First-principles data

matlockite lead chlorofluoride
functional: r2SCAN+rVV10
heat of formation: -2.09 eV per atom
measured: formation enthalpy = -534.7 kJ/mol (298 K)

Y₄Te₇ [P4̄2m]
functional: r2SCAN+rVV10
compression modulus: 60 GPa

TbPt₂Cu₃ [P6/mmm]
functional: r²SCAN
heat of formation: -0.60 eV per atom

sodium orthogermanate [P1̄]
functional: Boltzmann equation in r2SCAN
relative coherence contribution to the lattice thermal conductivity at 300 K (BTE, r2SCAN): 16.12 %
ratio of largest to smallest principal lattice thermal conductivity at 300 K from the phonon Boltzmann equation at the r²SCAN level: 1.19
r2SCAN phonon thermal conductivity κph in the direction of poorest heat conduction at 300 K: 3.14 W/m·K
⟨Γ/ω⟩ (phonon BTE, r2SCAN, 300 K): 3.01 %
direction-averaged lattice contribution to the thermal conductivity at 300 K from Boltzmann transport theory at the r2SCAN level: 3.41 W/m·K

Cu₃AsSe₃S [Cm], gap: HSE06, wavelength: 193, period: 100, width: 30, height: 150
functional: an index that was given by hand
remark: with an index that was given by hand
wire-grid polarizer extinction ratio at 193 nm: 23.4 dB
pass-axis transmittance of the wire grid at 193 nm: 31 %
film n at 193 nm: 1.95
k_film(193 nm): 2.30

Mg2Si [Fm-3m]
functional: Boltzmann equation in the hybrid HSE06
wave-like tunneling fraction of κL at 300 K from the Boltzmann transport equation with HSE06: 1.22 %
ratio of largest to smallest principal lattice thermal conductivity at 300 K from the phonon Boltzmann equation at the HSE06 level: 1.00
smallest eigenvalue of κ_lat (HSE06, phonon BTE, T = 300 K): 11.63 W/m·K
mean relative phonon linewidth at 300 K (BTE, HSE06): 1.54 %
directionally averaged HSE06 κL at 300 K: 11.63 W/m·K
measured: thermal conductivity = 8 W/(m K)

La2SeS2 [P-3m1]
functional: HSEsol
magnetization M: 0.00 μB/atom

pyrochlore La2Hf2O7 [Fd-3m]
functional: LDA
remark: without LO-TO splitting
top zone-centre optical mode: 764 cm⁻¹
measured: highest zone-centre phonon = 755 cm⁻¹ (pyrochlore, powder, highest Raman-active mode, F2g, Raman spectroscopy)

HfTi2Al5 [I4/mmm]
functional: r²SCAN
atomic volume: 16.4 Å³ per atom

CaPb2RuO6 [P21/c]
functional: r²SCAN
atomic volume: 13.7 Å³ per atom

Y2Al [Pnma]
functional: r²SCAN
phonon-limited resistivity at 300 K along the most conductive direction (r2SCAN, with any spin-orbit correction): 82.39 μΩ·cm

Hf₃AlN [Cmcm]
functional: r²SCAN
rigidity modulus: 107 GPa
elastic modulus: 264 GPa
measured: Hf3AlN (phase not stated): shear modulus = 100 GPa (ceramic), Young's modulus = 246 GPa (ceramic)

SrAlGeH [P3m1]
functional: r2SCAN with the gap of HSE06, with independent particles
k_film(193 nm): 2.18
film n at 193 nm: 0.96

BaGa₂B₂O₇ [Cmcm]
functional: HSE06
magnetization M: 0.00 μB/atom

K2NiF4-type Ba₂ZrO₄
functional: G0W0 with spin-orbit coupling
calculated band-gap energy: 5.21 eV

LaCrSbO6 [Cc], temperature: 300
functional: Boltzmann equation in the hybrid HSE06
mean relative phonon linewidth at 300 K (BTE, HSE06): 1.96 %
wave-like tunneling fraction of κL at 300 K from the Boltzmann transport equation with HSE06: 8.84 %

BaSrMgWO6 [F-43m]
functional: HSE06
heat of formation: -2.79 eV per atom

CaPrCrO₄ [Cmc2₁]
functional: r2SCAN+U
frequency of the lowest Γ-point optical mode: 60 cm⁻¹

Li₂MnSnO₄ [Pc]
functional: r²SCAN
frequency of the lowest Γ-point optical mode: 88 cm⁻¹

Ti₄GaN₂ [Cmcm], double counting: following, bands: r2scan, kelvin: 600, wavelength: 5000
functional: r2SCAN+DMFT at 600 K with no U on the anions
paramagnetic gap from the DMFT optics calculation: 0.0 eV
DMFT reflectance at 5000 nm: 84 %
α_DMFT(λ = 5000 nm): 27.4 per μm
optical spectral weight ratio SW_DMFT/SW_band (0.5 eV cutoff): 97 %
α_sol (flat surface, DMFT): 45.3 %
visible light transmittance of a 10 nm metal film (DMFT): 29 %

Au₃TiTe₄ [P4̄3m], (2 1 1) face
functional: r2SCAN+rVV10
surface formation energy: 0.53 J m-2

zircon (ZrSiO₄), temperature: 300
functional: r²SCAN
largest eigenvalue of κ_lat (r2SCAN, phonon BTE, T = 300 K): 24.15 W/m·K
isotopically pure average lattice thermal conductivity at 300 K (r2SCAN, BTE): 21.96 W/m·K
fractional four-phonon contribution to the inverse lifetime of heat-carrying phonons at 300 K from Boltzmann transport theory at the r2SCAN level: 3.6 %
mean free path above which phonons carry half of the heat at 300 K (Boltzmann transport, r²SCAN): 54.1 nm
lattice contribution to the thermal conductivity along a at 300 K (Boltzmann transport, r2SCAN functional): 20.23 W/m·K
κ_lat,b (300 K, BTE, r2SCAN): 20.23 W/m·K
measured: thermal conductivity = 0.0401 W/(cm K), or 4.01 W/(m K) (zircon, single crystal, in the basal plane, 318.7 K, natural crystal with some impurity)

Ag₂TeI₄ [C2/m]
functional: r2SCAN+rVV10
density: 5.44 g cm⁻³
energy relative to competing phases: 78 meV atom⁻¹
atomisation energy per atom: 2.22 eV per atom

Ag₂TeSe₂ [C2/m]
functional: r2SCAN+rVV10, for the best-conducting or the mean polarisation
remark: above a zero of ε1 at 0.69 eV that is too damped to count
energy of the lowest-lying plasmon mode for the most conducting or the mean polarization: 13.93 eV